Computed values

formula & case & theory & remark & nearest nonbonded approach of adsorbate Si to surface O [Å] & largest change in Si–Cl bond distance upon adsorption [Å] & largest change in Si–H bond distance upon adsorption [Å] \\
\hline
SiH3Cl adsorption complex on OH-covered amorphous SiO2, with 4.1 OH groups/nm² & molecular adsorption, coverage 0.69 nm⁻² & r2SCAN+rVV10 & one small patch, and a learned potential made the glass; the surface is metastable, as it has a lower form & 3.07 & 0.037 & -0.004 \\